* L10 CdPd, (100)-oriented single crystal, current in the (100) plane at 90° to [010], completely diffuse boundary scattering at the surfaces: r2SCAN + a Boltzmann size-effect model (remark: not checked against measurements; its bulk resistivity comes from a calculation that missed its lab check) ρ(295 K) of a square wire, w = h = 5 nm 20.0 μΩ-cm, ρ(295 K) of a square wire, w = h = 10 nm 11.1 μΩ-cm, ρ(295 K) of a square wire, w = h = 20 nm 6.63 μΩ-cm
* body-centered cubic tantalum, (110)-oriented single crystal, current in the (110) plane at 90° to [1-11], completely diffuse boundary scattering at the surfaces: r2SCAN + a Boltzmann size-effect model (remark: not checked against measurements) ρ(295 K) of a square wire, w = h = 5 nm 22.1 μΩ-cm, ρ(295 K) of a square wire, w = h = 10 nm 17.8 μΩ-cm, ρ(295 K) of a square wire, w = h = 20 nm 15.8 μΩ-cm
* AuCu3-type Sn3Y (space group Pm-3m, cubic), (001)-oriented single crystal, current in the (001) plane at 90° to [100], completely diffuse boundary scattering at the surfaces: r2SCAN + a Boltzmann size-effect model (remark: not checked against measurements; its bulk resistivity comes from a calculation that missed its lab check; the phonons aren't converged) ρ(295 K) of a square wire, w = h = 5 nm 47.7 μΩ-cm, ρ(295 K) of a square wire, w = h = 10 nm 37.4 μΩ-cm, ρ(295 K) of a square wire, w = h = 20 nm 32.5 μΩ-cm
* rock-salt YS (space group Fm-3m), averaged over orientations, single crystal with fully diffuse surfaces: r2SCAN with spin–orbit coupling + a Boltzmann size-effect model (remark: not checked against measurements; its bulk resistivity comes from a calculation that missed its lab check) ρ(295 K) of a square wire, w = h = 5 nm 43.1 μΩ-cm, ρ(295 K) of a square wire, w = h = 10 nm 32.8 μΩ-cm, ρ(295 K) of a square wire, w = h = 20 nm 28.0 μΩ-cm, ρ(295 K) of a square wire, w = h = 50 nm 25.3 μΩ-cm